Calculated properties

[PBEsol on HSE06 geometries] α-aluminum oxide, Ga-C pair (Ga_Al–C_O), charge +3, spin 1/2, about C1 symmetry, nucleus: O with 3 Al at 1.84 to 1.96 Å and 1 Ga at 1.91 Å, 2.58 Å from the atom with the most spin: ¹⁷O Fermi contact term = -14.5 MHz, anisotropic ¹⁷O hyperfine coupling constant b (A∥ = a + 2b) = -9.87 MHz, ¹⁷O quadrupole coupling constant = 3.01 MHz, atomic spin population (Voronoi partitioning) = 0.058 electrons
[r2SCAN on HSE06 geometries] hafnia (Pca2₁, no. 29), Zr-Sc pair (Zr_Hf–Sc_Hf), charge 0, spin 1/2, about C1 symmetry, nucleus: O with 3 Hf at 2.02 to 2.21 Å, 2.59 Å from the atom with the most spin (remark: the electron may be partly the host's own; in a test radical the isotropic part was over 25% off the all-electron value): ¹⁷O Fermi contact term = -17.3 MHz, anisotropic ¹⁷O hyperfine coupling constant b (A∥ = a + 2b) = -16.9 MHz
[PBEsol on HSE06 geometries] ordered Hf₀.₅Zr₀.₅O₂ (Pc, no. 7), W-Ga pair (W_Hf–Ga_Hf), polar orthorhombic phase, Hf and Zr in alternate (001) planes, charge -1, spin 1, about C1 symmetry, nucleus: O with 1 Ga at 2.07 Å, 1 W at 2.17 Å and 2 Zr at 2.17 to 2.31 Å, 2.17 Å from the atom with the most spin: ¹⁷O Fermi contact term = -1.88 MHz, anisotropic ¹⁷O hyperfine coupling constant b (A∥ = a + 2b) = -2.42 MHz, ¹⁷O quadrupole coupling constant = -1.97 MHz, atomic spin population (Voronoi partitioning) = 0.049 electrons
[HSE06] baddeleyite (zirconium dioxide), Cl-Al pair (Cl_O–Al_Zr), charge +1, spin 1/2, on the O site with 3 Zr at a mean 2.09 Å, about C1 symmetry, nucleus: O with 1 Al at 1.97 Å and 3 Zr at 2.18 to 2.60 Å, 2.65 Å from the atom with the most spin (remark: this charge is never the stable one): ¹⁷O Fermi contact term = -9.34 MHz, anisotropic ¹⁷O hyperfine coupling constant b (A∥ = a + 2b) = -8.26 MHz, atomic spin population (Voronoi partitioning) = 0.046 electrons, PAW-sphere s spin population of the atom = 0.002 electrons, N_p↑ − N_p↓ in the atom's PAW sphere = 0.042 electrons